Task: estimate the DFT-PBEsol result for TaNb2CN2 [P-6m2] (+4.5% biaxial strain in the (0001) plane).
Answer: lattice constant a 3.095 Å, lattice constant c 8.448 Å, density 9.639 g/cm³, mean distance to the nearest neighbour 2.256 Å, shortest distance from N to its first shell of neighbours 2.247 Å and longest distance from N to its first shell of neighbours 2.313 Å

Task: estimate the RPBE result for wolfram (W).
Answer: density of states at the Fermi level 0.406 states/eV per atom

Task: estimate the DFT-PBEsol result for TiMg [R-3m] (remark: doubtful).
Answer: density of states within about 0.2 eV of the Fermi level 0.761 states/eV per atom

Task: estimate the DFT-PBEsol result for Ti3Nb2Cr3N8 [Pm] (+3.6% biaxial strain in the (010) plane).
Answer: density of states within about 0.4 eV of the Fermi level 0.460 states/eV per atom, spin polarisation near the Fermi level 2.71 %, largest spin moment on one atom 1.989 μB, energy relative to the unstrained cell 36.73 meV/atom and mean in-plane stress, positive in tension 16.57 GPa